Simulation summary

When tetragonal Rb2LuInF6 (I4/m, No. 87) is calculated with r2SCAN+rVV10, the magnetic moment is 0.00 μB per atom.
We ran r2SCAN+rVV10 on orthorhombic NaCaTa2O6 (Amm2, No. 38) and found that its volume is 11.5 Å³ per atom.
When triclinic BiHgSn2F4 (P-1, No. 2) is calculated with HSE06 with spin-orbit coupling, the band gap by HSE06 with spin-orbit coupling is 0.21 eV and the topological band gap by HSE06 is 0.21 eV.
We ran DD-RSH-CAM with spin-orbit coupling on rhombohedral HfSeS (R3m, No. 160) and found that its calculated band gap is 1.02 eV.